Calculated properties

optB88-vdW predicts that a neutral Ta interstitial in TaPtSe4 (P-3m1) (24-atom cell) has a density of states within about 0.4 eV of the Fermi energy of 0.448 states/eV per atom. r²SCAN predicts that the (10-10) surface of wurtzite GaP (P63mc) (10.0 Å film) has an ionization potential of 5.46 eV. When GaP (F-43m) is measured, the ionisation energy is 5.86 eV. GGA-PBEsol predicts that a chalcopyrite magnesium silicon arsenide(110) slab (film thickness 8.4 Å) has an E_vac − E_CBM of 4.35 eV. HSE06@PBE gives an AlGa2As3(010) slab (Imm2) (film thickness 18.1 Å) a calculated bandgap energy of 1.52 eV.